DFT results

We ran rev-vdW-DF2 on Co(CH2CHCH2)(CO)2(a) → Co(CH2CHCH2)(CO)(a) + CO(a), CoAl(110), Al/Co termination (remark: an earlier saddle may be higher) and found that its Co-O bond length in the transition state (breaking bond) is 2.96 Å, its magnitude of the imaginary frequency at the transition state in the rigid-slab approximation is 115 cm-1, its net adsorbate charge at the transition state from Bader analysis is -1.57 e and its ZPE difference between transition state and initial state is -0.03 eV. When Co(CH2CCH2)(CO)3* → Co(CH2CCH2)(CO)2* + CO* on Co(0001) is calculated with rev-vdW-DF2, the Co-O bond length in the transition state (breaking bond) is 2.70 Å, the magnitude of the imaginary frequency at the transition state in the rigid-slab approximation is 79 cm-1, the net adsorbate charge at the transition state from Bader analysis is -1.75 e and the ZPE difference between transition state and initial state is -0.03 eV. When the reaction Co(NO)* → Co* + NO* on Si-terminated CoSi2(111) is calculated with rev-vdW-DF2 (remark: an earlier saddle may be higher), the Co-O bond length in the transition state (breaking bond) is 2.27 Å, the magnitude of the imaginary frequency at the transition state in the rigid-slab approximation is 16 cm-1, the net adsorbate charge at the transition state from Bader analysis is -1.09 e and the ZPE difference between transition state and initial state is -0.05 eV.